DFT results

Ta2AsP (Imm2, #44) | MS2 | calculated band-gap energy: 0.00 eV
Ce3ZrO8 (C2/c, #15), +2.4% biaxial strain in the (010) plane | DFT (PBEsol) (remark: doubtful) | me*: 8.64 m₀
W2V2S5Se3 (P3m1, #156) | PW91 | total magnetic moment per atom: 0.13 μ_B/atom
LiRuN (P6_3mc, #186) | TPSS | stiffness matrix element C33: 85.86 GPa | stiffness matrix element C44: 21.11 GPa | Poisson's ratio from the Hill-averaged bulk and shear moduli: 0.363 | longitudinal sound velocity vl (polycrystalline): 5.181 km s⁻¹ | speed of sound (shear waves, polycrystal): 2.404 km s⁻¹ | elastic Debye temperature θD: 345.6 K
Sc2InAlO6 (R3, #146), +2% biaxial strain in the (0001) plane, other dimensions held | DFT (PBEsol) | mean in-plane stress (negative in compression): 9.213 GPa
DyMn2CoGe2 (P6/mmm, #191) | DFT (PBE) | formation enthalpy: -0.27 eV atom⁻¹
In2Ga3AlP6 (Cm, #8) | SCAN | me*: 0.19 m₀
TaNb3O8 (C2/m), at 15 GPa | DFT (PBEsol) | unit-cell parameter a: 9.895 angstrom | cell parameter along the b axis: 5.639 angstrom | c-axis lattice parameter: 4.668 angstrom | crystal density: 7.494 g/cm3 | nearest-neighbor distance averaged over all atoms: 1.970 angstrom | shortest O–X distance (X in the first shell): 1.964 angstrom
Sc4AlN5 (R-3m, #166) | DFT (PBEsol) (remark: doubtful: it includes the strain energy of another functional's geometry) | formation enthalpy: -1.91 eV atom⁻¹
Mg3Cu3As4 (P-43m, #215), +3% biaxial strain in the (001) plane, other dimensions held | revPBE+D3(BJ) | DOS within ~0.2 eV of EF: 0.537 states/eV per atom
MgSnO2 (P4mm, #99) | HSE06@PBE | calculated band-gap energy: 2.26 eV
Cu4InGa3O8 (C2/m, #12), -0.8% biaxial strain in the (001) plane | DFT-LDA | unit-cell parameter a: 23.02 angstrom | cell parameter along the b axis: 2.988 angstrom | c-axis lattice parameter: 5.280 angstrom | crystal density: 6.599 g/cm3 | nearest-neighbor distance averaged over all atoms: 1.854 angstrom | shortest Cu–X distance (X in the first shell): 1.798 angstrom